W2IrPt in Pmm2 by r²SCAN → bulk modulus 342 GPa
C14H28CuN2O12S2 in No. 2 by r2SCAN+rVV10 → bulk modulus 19 GPa
BaSnN2 in No. 122 by r²SCAN → bulk modulus 88 GPa
WSi in No. 129 by r²SCAN → bulk modulus 257 GPa
Mo2GaC in No. 187 by r²SCAN → bulk modulus 225 GPa
Ba2Pd2Ag in No. 71 by r²SCAN → bulk modulus 49 GPa
PdSeO3 in No. 12 by r2SCAN+rVV10 → bulk modulus 37 GPa
Sc5IrZn4 in No. 123 by r²SCAN → bulk modulus 95 GPa
Nb2O2(Se2O5)(SeO3)2 in No. 7 by r²SCAN → bulk modulus 36 GPa
MgIn2VO6 in No. 1 by r2SCAN+U → bulk modulus 158 GPa
Sr5Ag2Au in I4/mcm by r²SCAN → bulk modulus 27 GPa
CuMg2GaS4 in No. 121 by r²SCAN → bulk modulus 70 GPa
Pd4AgAu4 in No. 139 by r²SCAN → bulk modulus 162 GPa
AgCuHgSnSe4 in No. 82 by r2SCAN+rVV10 → bulk modulus 58 GPa
Y2CTe in No. 166 by r²SCAN → bulk modulus 91 GPa
HfTaAl6 in No. 123 by r²SCAN → bulk modulus 128 GPa
La3PdAg2In3 in No. 189 by r²SCAN → bulk modulus 68 GPa
BaLa3Ir in No. 12 by r²SCAN → bulk modulus 21 GPa
Cs2HgO2 in No. 139 by r2SCAN+rVV10 → bulk modulus 28 GPa
CeRh2O5 in No. 62 by r²SCAN → bulk modulus 217 GPa
La3Pt2AuIn3 in No. 189 by r²SCAN → bulk modulus 88 GPa
MnFe3 in No. 139 by r²SCAN → bulk modulus 145 GPa
BaNi in No. 166 by r2SCAN+rVV10 → bulk modulus 22 GPa
Sr2MgIr2 in Immm by r²SCAN → bulk modulus 69 GPa
WCr4Ir in No. 216 by r²SCAN → bulk modulus 279 GPa
Pt5AgZn4 in No. 123 by r²SCAN → bulk modulus 190 GPa
ZrTi6Bi6 in No. 191 by r²SCAN → bulk modulus 93 GPa
DyCuS2 in No. 62 by r²SCAN → bulk modulus 79 GPa
Co2PdP in No. 63 by r²SCAN → bulk modulus 195 GPa
MgCo6As2P2 in No. 38 by r²SCAN → bulk modulus 179 GPa
Cu2O3 in No. 167 by r²SCAN → bulk modulus 209 GPa
Ba6CuN2 in No. 12 by r2SCAN+rVV10 → bulk modulus 13 GPa